Computed values

InAlP2 [P-4m2, tetragonal], Cr replacing In (Cr_In) by r²SCAN -> m_loc(Cr), q = -1, PAW-sphere projection 3.20 Bohr magnetons, m_loc(Cr), q = -2, PAW-sphere projection 3.48 Bohr magnetons